Simulation summary

1. F on O's site in amorphous In-Ga-Zn oxide (In:Ga:Zn = 5:1:3), at an O site originally bonded to Ga at 1.92 Å, Zn at 2.14 Å, In at 2.26 Å, In at 2.28 Å: HSE06 (relaxed in HSE06) (remark: a learned potential made the glass; not checked against measurements; one site in one model) V_O filling energy per ½F$_2$ (charge 0 vacant, +1 occupied, ε$_F$ at the CBM, negative if energy is released) -4.91 eV
2. bare wz-ZnO(10-10), reaction Zn(tfac)* + Htfac(g) → Zn(tfac)2* + H* (on O) (tfac = trifluoroacetylacetonate) at a top Zn atom (originally bonded to 3 O), periodic surface cell, 1.34 nm² in area: r²SCAN+rVV10 (remark: not checked against measurements; a state may be metastable; crowded by its periodic images) reaction energy of ligand uptake -1.75 eV
3. amorphous SiO2 with 4.1 OH per nm², reaction O-H* + HfCl4 → O-HfCl3* + HCl at a full inhibitor layer of (dimethylamino)trimethylsilane (bound by SiMe3(NMe2) + H* → SiC3H9* + C2H7N; 2.8 per nm²), 1.45 nm² cell, gas at 10 Pa: transition-state theory on optB88-vdW//r²SCAN+rVV10 (remark: not checked against measurements; one patch of a glass that a learned potential made; the slab has a lower form; with estimated vibrations) log10 of the net turnover frequency in s⁻¹ at 150 °C, neglecting competing reactions -8.5, log10 of the net turnover frequency in s⁻¹ at 250 °C, neglecting competing reactions -7.1, log10 of the net turnover frequency in s⁻¹ at 350 °C, neglecting competing reactions -6.1
4. α-aluminium oxide, Cu$_{\mathrm{Al}}$, most stable geometry for each charge state: DD-r²SCAN (remark: not checked against measurements) charge-state -1 relaxation volume, Fermi level pinned to the valence band edge 5.1 Å3, relaxation volume in charge state -1 with the Fermi level at the conduction band minimum -2.9 Å3
5. diffusion of C toward the bulk at the Al-terminated θ-CuAl$_2$(001) surface, 1.4 C nm⁻², initial state: lowest-energy site ≤ 2.15 Å deep, final state: lowest-energy site 2.15–4.3 Å deep: r²SCAN+rVV10 on rescaled rev-vdW-DF2 geometries (remark: not checked against measurements) overall barrier height excluding zero-point energy 0.55 eV
6. Si (silicon) [Fd-3m], ordered Bi-for-Si substitution (1 per 16 Si sites), electrically neutral F-43m cell of Si$_{15}$Bi, tensile test along [111], fully relaxed apart from the imposed strain: r2SCAN meta-GGA shortest interatomic distance d(Si–Si) at the highest stress for pairs that were neighbours before straining 2.35 Å, max. Si-Si interatomic distance at max. stress (zero-strain neighbor list) 2.86 Å, shortest Si–Bi bond length at peak stress among bonds present in the unstrained crystal 2.67 Å, d$_{max}$(Si–Bi) at peak stress over pairs that are neighbors at zero strain 2.94 Å
7. OH-covered monoclinic HfO$_2$(-111) (2.3 terminal OH nm⁻², 2.3 bridging OH nm⁻²), loss peak (mostly the O-H stretch of OH bonded to Hf) in the infrared difference spectrum (after less before, reacting groups only, field normal to the surface, 20 cm-1 line width) of the step O-H* + SiMe2(NMe2)2 → O-SiMe2(NMe2)* + HNMe2, computational cell 1.3 nm² in area: r²SCAN+rVV10 (remark: such values missed their lab check in r2SCAN+rVV10; the product may have lower forms) harmonic wavenumber 3809 cm⁻¹
8. surface reaction CCC(CH$_3$)CO(ads) + O(ads) → CCC(CH$_2$)CO(ads) + OH(ads) on Ru(10-15): RPBE//rev-vdW-DF2 E$_{act}$ vs. separately adsorbed reactants 1.71 eV
9. (Mg, Si)-codoped w-Al$_{0.75}$Sc$_{0.25}$N with Mg on 8.33% and Si on 8.33% of cation sites, 0 GPa, Al$_{28}$Sc$_{12}$Si$_4$Mg$_4$N$_{48}$ quasirandom supercell, single configuration: r2SCAN meta-GGA v$_L$ along c at constant D 9.22 km/s
10. low-density a-InGaZnO$_4$ (ρ = 5.24 g/cm³), In atom (bonded to 5 O; 3.96 Å from the defect) at an O vacancy holding one H (charge -1; as H on metal; the missing O was bonded to 1 In, 1 Ga and 1 Zn; nearest metals In at 1.5 Å, Ga at 1.7 Å, Zn at 1.9 Å, Zn at 3.4 Å and Zn at 3.4 Å): LAK on r²SCAN geometries (remark: such values missed their lab check, which had only other elements; a learned potential made the glass; metals trap two of the electrons, and in HSE06 such forms are almost never as stable as charge +1) ¹¹⁵In C_Q -162 MHz
11. gas-phase reaction Li(dmap) → Li + dmap, dmap: 1-dimethylamino-2-propoxo: a collision-limit estimate on ωB97M-V//PBE0-D3(BJ) (remark: not checked against measurements) upper bound on log10(k∞/s⁻¹) at 200 °C -29.0, upper bound on log10(k∞/s⁻¹) at 300 °C -20.9, upper bound on log10(k∞/s⁻¹) at 400 °C -15.3
12. Co (cobalt) [P6$_3$/mmc], freestanding 0.79 nm (0001) film, 4 monolayers, 300 K, transport along [11-20]: RPBE on rescaled PBEsol geometries (remark: not checked against measurements; a lower magnetic state may have been missed) G$_{ball}$/W 11.6 G₀/nm, ballistic conductance per unit cross-sectional area 1.11 ×10¹⁵ S/m², (G$_{bal}$/A)/(G$_{bal}$/A)_bulk 1.04, conductivity relative to bulk at the same constant relaxation time 1.27, majority-spin fraction of the ballistic conductance 48 %
13. H-terminated GaN(000-1), reaction H* + H* → H2(g) (recombinative desorption) at two neighbouring top atoms (N-H and N-H), H coverage of 3/4 monolayer, surface supercell of 1.05 nm²: rev-vdW-DF2//r²SCAN+rVV10 (remark: r2SCAN+rVV10 missed its lab check on barriers; a lower path may exist; a spin crossing wasn't calculated; an unconfirmed saddle; its electronic state is in doubt) activation energy barrier (E$_a$) 5.11 eV, reverse activation energy from the adsorbed products 0.38 eV
14. bare molybdenum(110), tricarbonyl(cycloheptatriene)molybdenum adsorbed on a full inhibitor layer of (dimethylamino)trimethylsilane (bound by SiMe3(NMe2) → SiC5H14N* + ½ H2; 2.0 per nm²), A = 1.54 nm², P = 10 Pa: transition-state theory on r²SCAN+rVV10 (remark: not checked against measurements; it binds more strongly between the inhibitors; with estimated vibrations) log10 θ$_{mol}$,eq (fractional, non-reactive) at 250 °C -9.2
15. gaseous SiH3(Me-amd), name: (N,N'-dimethylacetamidinato)silane: ωB97M-V//ωB97X-D3(BJ) (remark: not checked against measurements; the ion is at best metastable) first VDE of the corresponding monoanion 0.72 eV
16. gaseous PtBr2, name: platinum dibromide: r²SCAN-D4//ωB97X-D3(BJ) (remark: not checked against measurements) ionisation energy (vertical) 9.95 eV, EA_v 3.14 eV, electron affinity (adiabatic) 3.23 eV, first VDE of the corresponding monoanion 3.36 eV